Simulation summary

At the hybrid DFT (HSE06) level, P21/c ZrO₂ with 18.8% of the cations replaced by Fe, charge-balanced by O vacancies at 4.69% site concentration (σ = 0, single SQS configuration, Zr₂₆Fe₆O₆₁) (remark: not checked against measurements; an electronic state is unsure) shows a calculated energy band gap (counting any defect levels) of 3.39 eV.

According to hybrid DFT (HSE06), wurtzite ZnO with lanthanum substituted on 12.5% of cation sites and a compensating cation-vacancy concentration of 6.25% of cation sites (σ = 0, single SQS configuration, Zn₃₉La₆O₄₈) (remark: this method missed its lab check) has a calculated energy band gap (counting any defect levels) of 2.78 eV.

At the hybrid DFT (HSE06) level, wz-Ga₀.₇₅Sc₀.₂₅N with a cation-site B concentration of 16.7% (σ = 0, single SQS configuration, Ga₂₈Sc₁₂B₈N₄₈) (remark: this method missed its lab check) shows a calculated energy band gap (counting any defect levels) of 3.38 eV.

At the HSE06 on r2SCAN+rVV10 geometries level, non-polar orthorhombic (Pbcn) HfO2 with Al on 6.25% of the cation sites and compensating vacancies on 1.56% of the O sites, with the dopants filling adjacent cation planes in turn, normal to the polar phase's c axis (stress-free, Hf30Al2O63 cell) (remark: not checked against measurements) shows a calculated energy band gap (counting any defect levels) of 5.80 eV.